When monoclinic (P21/c) ZrO2 in which Si takes 12.5% of the metal sites by successively filling neighbouring metal planes normal to the a axis of the polar structure (unstrained Zr28Si4O64 supercell) is calculated with LDA (remark: not checked against measurements), the mean optical permittivity is 5.11.
When the gas-phase dissociative ionization e⁻ + Cu(acac)(N2) → Cu(N2)⁺ + acac + 2 e⁻ (acac: acetylacetonato) is calculated with ωB97M-V//ωB97X-D3(BJ) (remark: not checked against measurements), the thermochemical threshold energy at 0 K is 10.74 eV.
When the etch step *Hf + *OH + HF(g) → *Hf-F + H2O(g) (HF turning OH into H2O; once the site has reacted with 1 HF) on clean monoclinic HfO2(001) surface (surface area of 1.06 nm² per cell) is calculated with ωB97M-V//r2SCAN+rVV10 (remark: not checked against measurements; a lower path may exist; the surface is metastable, as it has a lower form), the activation barrier (from the adsorbed state) is 0.74 eV, the transition-state energy (relative to the separated reactants) is -0.05 eV and the reverse barrier (from the adsorbed products) is 0.78 eV.
When one V atom on suspended single-layer 1H-MoS2 with a vacancy cluster of one Mo plus three nearest-neighbour S atoms, cut from the top face is calculated with r2SCAN+rVV10 (remark: this method missed its lab check), the binding energy (at its deepest site, against the free atom, positive if bound) is 6.40 eV, the energy relative to bulk V (at its deepest site) is -1.49 eV and the energy relative to an adatom on the pristine sheet (at its deepest site) is -3.96 eV.